Computed values

NiAs-type SnAu (+2.4% biaxial strain in (0001), no Poisson relaxation) was studied in PET-OMat-S (machine-learned potential), where its lowest ω_opt(Γ) (< 0 if imaginary) equals 33.66 cm⁻¹.